First-principles data

PBE0@PBE run on CaSrSTe(11-20) surface (space group R3m), 4.4 Å slab finished: electron affinity = 1.78 eV
PBE+D3(BJ) run on tin(IV) sulfide, Se substituting for S (Se_S) in a sheet, 1-in-24 replacement finished: electron affinity = 5.22 eV
DFT (PBE) run on InGaNAs (space group P3m1), (11-20) surface, 3.7 Å film finished: electron affinity = 3.83 eV
DFT (PBE) run on ScInN2 (space group R-3m), (11-20) surface, 6.6 Å film finished: electron affinity = 4.01 eV
DFT (PBEsol) run on wurtzite CdSe (space group P63mc), (10-10) surface, 14.9 Å film finished: electron affinity = 4.68 eV; vs measured: CdSe (wurtzite, P63mc): electron affinity 4.95 eV (300 K)
r2SCAN+D3(BJ) run on CdI2-type MgI2 (space group P-3m1), sheet, 4 layers finished: electron affinity = 2.48 eV
PBE+rVV10L run on 1T-tin(IV) selenide, 2D sheet, thickness of 4 layers finished: electron affinity = 5.33 eV; vs measured: SnSe2 (P-3m1): electron affinity 5.18 eV (n-type)
HSE06@PBE run on SiGe(001) surface (space group C2/c), H-capped slab of thickness 13.9 Å finished: electron affinity = 3.47 eV
DFT (PBEsol) run on gallium scandium nitride GaScN2 (space group R3m), (11-20) face, 5.0 Å slab finished: electron affinity = 3.12 eV
HSE06@PBE run on MoSeTe (space group P6_3mc), 2D sheet, thickness of 2 layers (remark: doubtful) finished: electron affinity = 3.11 eV
DFT-LDA run on orthorhombic magnesium germanium nitride(100) surface (space group Pna2_1), 8.2 Å slab finished: electron affinity = 3.74 eV
DFT-LDA run on CeZrO2S2 (space group R3m), sheet, 1 layer (remark: doubtful) finished: electron affinity = 6.02 eV
DFT (PBE) run on niobium phosphide(110) surface (space group I4_1md), 8.3 Å slab finished: electron affinity = 3.95 eV
r2SCAN meta-GGA run on Al4N3P (space group P3m1), (11-20) surface, 8.2 Å film finished: electron affinity = 3.19 eV
HSE06@PBE run on Sn3GeO4 (space group I4mm), 2D sheet, thickness 1 layer finished: electron affinity = 2.35 eV
r2SCAN meta-GGA run on GeSi3(11-20) surface (space group R3m), H-capped slab of thickness 11.6 Å finished: electron affinity = 3.54 eV
HSE06 hybrid DFT run on Sb2SeTe2, 2D sheet (remark: doubtful) finished: electron affinity = 4.51 eV
PBEsol+D3(BJ) run on Ga3As2Sb (space group Imm2), (010) surface, 18.5 Å film finished: electron affinity = 3.95 eV
PBE+D3(BJ) run on strontium nitride fluoride, (11-20) thin film, thickness ≈ 8 Å, indexed as {110} in the underlying cubic cell, Br substituted for the outermost F finished: electron affinity = 1.89 eV
DFT (PBE) run on Sc2InAl2N5 (space group C2/m), (110) surface, 11.7 Å film finished: electron affinity = 2.82 eV
HSE06 hybrid DFT run on Cr3AlO4Cl4, neutral Cr vacancy (6-fold site) in a sheet, 24-atom cell (remark: doubtful) finished: electron affinity = 6.60 eV
HSE03 run on lithium aluminum disulfide(11-20) surface (space group P3m1), 7.5 Å slab finished: electron affinity = 3.22 eV
rev-vdW-DF2 run on Sn2SSe3 (space group Pm), 2D sheet, thickness 1 layer (remark: doubtful) finished: electron affinity = 5.64 eV
HSE06@PBE run on aluminum indium nitride AlInN2 (space group P4/mmm), (110) face, 8.8 Å slab finished: electron affinity = 3.00 eV